{"formula": "MgScSe2", "sg": "R-3m", "xc": "HSE06", "formation energy [eV/atom]": -1.50}
{"formula": "Nb6SbAl", "sg": "Pm-3", "xc": "r2SCAN", "formation energy [eV/atom]": -0.29}